Calculated properties

SiH₃CH₃ adsorbate on Ni/Si-terminated NiSi(111) with a preadsorbed Me-amd density of 1.9 nm⁻², 1.54 nm² cell, Me-amd: N,N'-dimethylacetamidinate
functional: RPBE//rev-vdW-DF2
remark: the same calculation in rev-vdW-DF2 missed its lab check on clean surfaces
adsorption energy (negative values indicate binding): 0.21 eV

hexagonal silicon carbide (SiC) in P6₃mc, substitutional C on the Si site at a pure-edge threading dislocation (b = a), 4H form, slip vector 1/3⟨11-20⟩ on (11̄00), line sense along [0001], best core structure found by energy, defect repeat distance along the line 10.1 Å
functional: DFT-r2SCAN
remark: this method missed its lab check in Si; the core shifts or is rebuilt, so it depends on the defects' spacing; may not be converged with the cell's size; a better reconstructed core would probably bind less
binding energy to the dislocation in charge state 0 (positive = attractive): 4.14 eV

wurtzite AlN with Mg on 16.7% of the cation sites and Si on 16.7% of the cation sites, (0001) film at +1% biaxial strain, one quasi-random Al32Mg8Si8N48 cell, lowest unconstrained path found for polarization reversal in 48 formula units
functional: DFT (LDA)
remark: not checked against measurements
ferroelectric switching barrier: 88.1 meV per formula unit

bixbyite yttrium oxide, hafnium incorporated on the yttrium sublattice (Hf(Y)), Y sublattice position coordinated by 6 O atoms, mean separation 2.28 Å, total spin magnetization 1 μB (charge state 0), 0 μB (charge state -1), metastable state of the -1 defect
functional: HISS
remark: a lower electronic state was found; such barriers missed their lab check, and real ones can be far lower
classical electron-capture energy barrier from the crossing of the configuration-coordinate curves, initial charge 0: 0.19 eV
Marcus barrier for electron capture in charge state 0: 0.18 eV

N dangling bond (backed by two Si) with added H near the interface of Si₃N₄ on the polar faces of Al₀.₂₅Ga₀.₇₅N, 2.8 Å inside a-Si₃N₄, from interface 1, the metal face (0001) of Al₀.₂₅Ga₀.₇₅N against Si₃N₄
functional: DFT-HSE06
remark: one site in one model; a lower structure may be missing; not checked against measurements
detachment energy of hydrogen as a free atom, with the charge state staying at 0: 4.83 eV
energy released on binding a free H atom with the Fermi level in the middle of the Al₀.₂₅Ga₀.₇₅N band gap: 4.44 eV
Eb vs. free H atom (EF = Ec of Al₀.₂₅Ga₀.₇₅N, > 0 if bound): 2.58 eV

amorphous Ga-Zn mixed oxide with a molar Ga-to-Zn ratio of 1:5, O atom (neighbours Ga at 1.92 Å (which has 4 O), Zn at 1.93 Å (4 O), Zn at 2.10 Å (4 O), Zn at 2.13 Å (4 O)), no defects, quench #5, broadening = 1 eV, energy calibrated to expt. ZnO peak
functional: LAK with a full core hole on r2SCAN geometries
remark: not checked against measurements; a learned potential made the glass
oxygen K-edge photoabsorption cross section at peak 1 of 3: 1.01 Mb
σ_peak (O K-edge, 2nd of 3 peaks): 0.97 Mb
O K-edge absorption cross section at the 3rd of 3 peaks: 0.50 Mb

(0001) surface of β-Si₃N₄ bearing 6.0 NH₂ and 6.0 NH per square nanometer, band of the rock of CH3 bonded to Si (mixed with the antisymmetric Si-C stretch of CH3 bonded to Si; the 3rd highest in wavenumber of 3 such; one mode per cell) at the reacting site after the step N-H* + SiMe3Cl → N-SiMe2Cl* + CH4, A_cell = 1.5 nm²
functional: r2SCAN+rVV10
remark: not checked against measurements; the product may have lower forms
IR band intensity per simulation cell (electric field along the surface normal): 0.1 km/mol

surface reaction N₂O_ads → N₂_ads + O_ads on single-crystal Pt(111)
functional: harmonic transition-state theory on r2SCAN+rVV10//rev-vdW-DF2
remark: the same calculation in rev-vdW-DF2 missed its lab check on barriers
log10 of the forward rate constant in s⁻¹ at 200 °C: 8.3
log10 of the forward rate constant in s⁻¹ at 300 °C: 8.9
log10 of the forward rate constant in s⁻¹ at 400 °C: 9.4
common logarithm of the rate constant of the back reaction in s⁻¹ per site, at 300 °C and unit coverages: -8.5
log10 of the reaction probability per incident gas molecule at 300 °C: -3.4